formula & symmetry & theory & length of lattice vector a [Å] & experiment \\
\hline
Eu3S4 & I-43d & AM05 & 8.417 & a = 8.527 Å (Th3P4 type) \\